{"compound": "RbBrF2", "space_group": "R-3m", "method": "PBEsol+D3(BJ)", "calculated band gap Eg [eV]": 2.80}
{"compound": "Cu3Si", "space_group": "#139", "method": "vdW-DF-cx", "density of states N(E) averaged over approximately EF ± 0.2 eV [states/eV per atom]": 0.234, "mean carrier speed at the Fermi energy [10⁵ m/s]": 8.902}